Simulation summary

Compound, Space group, Method, Result
NaCuF4, P21/c, r2SCAN with spin–orbit coupling, "bandgap (r2SCAN, SOC included) 1.50 eV"
orthorhombic Ba8Mn8O23, #38, r2SCAN+U, me*[010] 24 m₀
Sr2CaBiO6, C2/m, r2SCAN, (ρλ)_max (worst transport axis) 79.9 ×10⁻¹⁶ Ω m²; degree of spin polarization of the current -100 %
tetragonal TaPtAl, #107, r2SCAN, unscreened free-electron (Drude) plasma energy 3.66 eV; smallest eigenvalue of the unscreened plasma frequency tensor 3.61 eV; ħω of the lowest plasmon 19.81 eV; interband transition threshold 0.49 eV; solar-weighted absorptance of an optically thick sample 45 %; daylight transmission at 10 nm thickness 20 %
tetragonal Sc3Pd4Ga, #123, r2SCAN, spectral width of the indefinite-permittivity range 0.00 eV; average interband ε₂ between 800 and 2500 nm 32
cubic YRh2Al, #225, r2SCAN, E_f -0.9 eV per atom
hexagonal SrRh2Sn, #194, r2SCAN, electric field gradient Vzz at Sr -9.38 ×10²¹ V/m²; Sr-site field-gradient asymmetry parameter 0.00; Sr NQCC (absolute value) 69.2 MHz; max. NQR freq. (Sr) 11.5 MHz; electric field gradient Vzz at Rh 4.71 ×10²¹ V/m²; Rh-site field-gradient asymmetry parameter 0.00
monoclinic Ni5Ge, #12, r2SCAN, (ρλ)_max (worst transport axis) 10.4 ×10⁻¹⁶ Ω m²; degree of spin polarization of the current 54 %
monoclinic Ca2NpVO6, #14, r2SCAN, me* (7° from [001]) 1.6 m₀; me*[010] 3.2 m₀; me* (7° from a*) 4.2 m₀
glauberite sodium calcium sulfate, -, r2SCAN, me*[010] 0.52 m₀; me* (5° from a*) 0.53 m₀; me* (5° from [001]) 0.59 m₀
monoclinic Ti3AuC, #11, r2SCAN, (ρλ)_max (worst transport axis) 37.0 ×10⁻¹⁶ Ω m²
tetragonal Hf3Po2, #139, r2SCAN+rVV10, mean atoms-in-molecules (AIM) basin volume for Hf 19.6 Å^3; mean atoms-in-molecules (AIM) basin volume for Po 36.6 Å^3
triclinic Tl6NpCl12, #2, r2SCAN+U, hull distance 43 meV/atom; ρ_calc 4.89 g/cm^3
monoclinic Tl3YSn2Se6, #12, r2SCAN+rVV10, Sn–Se nearest-neighbor distance 2.84 Å; Y–Se nearest-neighbor distance 2.86 Å; Tl–Se nearest-neighbor distance 3.25 Å
orthorhombic V3CrIr4, #65, r2SCAN, V 3d partial density of states at the Fermi level per eV per V atom 0.97; Cr 3d partial density of states at the Fermi level per eV per Cr atom 0.85; Ir 5d partial density of states at the Fermi level per eV per Ir atom 0.35
orthorhombic MnCoB, #62, r2SCAN, "plasma energy 3.87 eV; Fermi-surface rms average of vF 3.37 ×10⁵ m/s; ρλ 13.0 ×10⁻¹⁶ Ω m²; ωp,min 3.16 eV; highest plasma frequency ωp in any direction 4.19 eV; ρλ product along the best axis 10.7 ×10⁻¹⁶ Ω m²"